Simulation summary

- OH-terminated α-cristobalite SiO₂(101), 4.9 single SiOH/nm², reaction Al-O-H* + Hf(NMe2)4 → Al-O-Hf(NMe2)3* + HNMe2 (next cycle's ligand exchange; following O-H* + AlMe3 → O-AlMe2* + CH4 and then O-AlMe2* + H2O → O-AlMe(OH)* + CH4 and then O-AlMe(OH)* + H2O → O-Al(OH)2* + CH4; the grafted Al is bonded to one O and one OH of the surface), 1.63 nm² surface cell: rev-vdW-DF2//r²SCAN+rVV10 (remark: not checked against measurements) E_ads of the unreacted molecule (negative = bound) -1.90 eV, reaction energy for the lowest-energy site found, between separated reactants and separated products -1.65 eV
- fluorinated monoclinic ZrO2(-111), with 18.0 F per nm², ligand transfer F* + Hacac → acac* + HF, which hands acac to a top Zr atom (originally bonded to 5 F and 3 O), 1.33 nm² cell: rev-vdW-DF2//r²SCAN+rVV10 (remark: not checked against measurements; the starting site has a lower form; the surface is metastable, as it has a lower form) adsorption energy E_ads prior to reaction, with negative values for exothermic adsorption -1.09 eV, overall reaction energy for the lowest-energy surface structure found, separated reactants to separated products -0.32 eV
- unmodified (1̄11) face of monoclinic-phase HfO₂, etch step Br2(g) → Br (on 1 Hf and 1 O) + Br (on 2 Hf) (Br2 breaking its Br-Br bond), 1.31 nm² surface cell: rev-vdW-DF2//r²SCAN+rVV10 (remark: not checked against measurements) adsorption energy E_ads prior to reaction, with negative values for exothermic adsorption -0.77 eV, ΔE_rxn (separated reactants → product) -0.87 eV
- Si(001) 2×1 surface, H-terminated away from the reaction site, with one Sn atom in the nearest top-layer site of the same kind not bonded to the reaction site, reaction Ge2H6(g) → GeH3* + GeH3* (dissociative adsorption) at the two atoms of one dimer (bare Si and bare Si), 2.36 nm² surface cell: HSE06-D3(BJ)//r²SCAN+rVV10 (remark: not checked against measurements) E_ads of the unreacted molecule (negative = bound) -0.72 eV, reaction energy ΔE, separated reactants → product -2.89 eV